compound	space group	functional	result
Pu3MgRb2O12	P-1	r2SCAN+U	V_zz(Rb) -0.41 ×10²¹ V/m²; Rb quadrupolar asymmetry parameter η_Q 0.72; magnitude of e²qQ/h at the Rb site 1.33 MHz; frequency of the uppermost Rb NQR line 0.722 MHz; V_zz(Mg) -0.29 ×10²¹ V/m²; Mg quadrupolar asymmetry parameter η_Q 0.77
Zr6FeSb2	P-62m	r²SCAN	average spin moment per Fe atom including induced moments 1.84 Bohr magnetons
Sn4CuIr3Sr2	P-4m2	r²SCAN	avg. Bader charge (Sr) 1.43 e; avg. Bader charge (Ir) -1.39 e; avg. Bader charge (Cu) -0.20 e; avg. Bader charge (Sn) 0.38 e
C3H16N2O8P2	C2/c	r2SCAN+rVV10	average Bader volume of C 8.1 Å^3; average Bader volume of H 3.4 Å^3; average Bader volume of P 2.9 Å^3; average Bader volume of O 16.4 Å^3; average Bader volume of N 12.6 Å^3